Simulation summary

hydroxylated α-Al2O3(0001), with 15.3 bridging OH per nm², reaction O-H* + Y(MeCp)3 → O-Y(MeCp)2* + MeCpH (first ligand exchange), 1.37 nm² cell | rev-vdW-DF2//r2SCAN+rVV10 (remark: r2SCAN+rVV10 missed its lab check on barriers) | E(TS) − E(adsorbed reactants): 1.22 eV | transition-state energy relative to the separated reactants: 0.34 eV | transition-state energy relative to the adsorbed products: 0.82 eV | maximum rise in energy from any state to a later one on the full reaction and desorption profile: 1.22 eV